Calculated properties

Within PBEsol, interstitial O at the asymmetric 77° grain boundary (9 -5 -4 -3)/(-3 8 -5 -7) in hcp Ru (site ranked 47 of 116 from the most stable by a learned potential, 1.09 solute atoms per nm²) (remark: not checked against measurements) is found to have a ΔE_seg (reference: solute at its most stable site in bulk Ru, negative = favourable) of -1.06 eV.